DFT results

Q: What does DFT (LDA) give for TiCoSi [P-62m] (+1.5% uniaxial strain along [0001], other dimensions held)?
A: The density of states N(E) averaged over approximately EF ± 0.2 eV is 0.714 states/eV per atom.

Q: What does DFT-PBE give for PdFe₂ [#15]?
A: The density of states N(E) averaged over approximately EF ± 0.2 eV is 0.882 states/eV per atom, the electron spin polarization in an energy window around EF is -67.80 % and the maximum site-projected spin moment is 2.775 μB.

Q: What does DFT-PBE give for HfNb₃N₄ [#187]?
A: The density of states N(E) averaged over approximately EF ± 0.2 eV is 0.184 states/eV per atom.

Q: What does DFT (r2SCAN) give for AuAl3 [Fm-3m] (on the lattice of AuGa3) (remark: doubtful)?
A: The density of states N(E) averaged over approximately EF ± 0.2 eV is 0.334 states/eV per atom.